DFT results

Crystal, Space group, Method, Shear modulus of elasticity [GPa], Modulus of elasticity in tension [GPa]
Ni3SiTi2, P6_3/mmc, DFT (PBEsol), 110, 280
CoNb3, Pm-3n, r2SCAN meta-GGA, 82, 216
As2Rb2Zr, Ibam, r2SCAN meta-GGA, 8, 20
double perovskite Ba2CaIrO6, -, r2SCAN meta-GGA, 66, 168
CsDy5S8, C2/m, r2SCAN+rVV10, 24, 61
LiNSr, P4_2/mmc, r2SCAN+rVV10, 29, 76
Ba4Ce2O7, Cmce, r2SCAN meta-GGA, 22, 58
AlC4Zr3, Pm-3m, r2SCAN meta-GGA, 136, 336
SSb3Zr5, P6_3/mcm, r2SCAN meta-GGA, 58, 150
CaCs3Cu4O32S8, P1, r2SCAN+U, 16, 40
Co2MgSc3, P4/mmm, r2SCAN meta-GGA, 51, 123
Ni3S3Tl, R-3, r2SCAN+rVV10, 23, 60